Compound & Symmetry & Theory & Width of the photon-energy range with hyperbolic dispersion [eV] & Average interband ε₂ between 800 and 2500 nm \\
\hline
AlIn$_{2}$Mg$_{9}$ & P4/mmm & DFT (r2SCAN) & 0.00 & 46 \\
CaMg2Cu9 & P63/mmc & DFT (r2SCAN) & 0.00 & 49 \\
Sb$_{2}$SiTi$_{6}$ & P-62m & DFT (r2SCAN) & 0.00 & 42 \\
Nb$_{3}$Ta$_{4}$Zn & P4/mmm & DFT (r2SCAN) & 0.00 & 45 \\
N$_{2}$Zr$_{3}$ & R-3m & DFT (r2SCAN) & 0.00 & 39 \\
Al$_{2}$La$_{3}$Pd$_{4}$ & C2/m & DFT (r2SCAN) & 0.00 & 41 \\
CaGa$_{4}$Pt$_{3}$ & P4/mmm & DFT (r2SCAN) & 0.00 & 44 \\
La$_{2}$Mg$_{3}$Sn$_{4}$ & Cmce & DFT (r2SCAN) & 0.00 & 30 \\
C$_{2}$SbZnZr$_{4}$ & P-6m2 & DFT (r2SCAN) & 0.00 & 40 \\
Ag$_{2}$Nb$_{3}$Se$_{6}$Te & Amm2 & DFT (r2SCAN) & 0.17 & 2.6 \\
Mg8PdAu2 & Immm & DFT (r2SCAN) & 0.00 & 40 \\
Ir$_{3}$Np$_{2}$Zn & R-3m & DFT (r2SCAN) & 0.00 & 51 \\
Ga$_{3}$Y & R-3m & DFT (r2SCAN) & 0.00 & 57 \\
LaAg3Zn & I4mm & DFT (r2SCAN) & 0.00 & 48 \\
As$_{3}$IrNi$_{4}$Y$_{2}$ & P-4m2 & DFT (r2SCAN) & 0.00 & 38 \\
Sc2Au8Ga & Immm & DFT (r2SCAN) & 0.00 & 41 \\